* cesium lithium hafnium oxide (Cs$_3$LiHfO$_4$) (space group P2$_1$/m): HSE06 hybrid DFT ΔE$_f$ -2.1 eV atom⁻¹